Compound, Case, Method, Remark, (+1/-1) CTL below the CBM [eV]
substitutional N at the O site in amorphous InGaZnO₄, "at an O site originally bonded to Ga at 1.81 Å, Zn at 2.00 Å, In at 2.10 Å", HSE06, "a learned potential made the glass; not checked against measurements, and a related check on crystals missed; the RPA puts such levels lower in energy; one site in one model", 0.71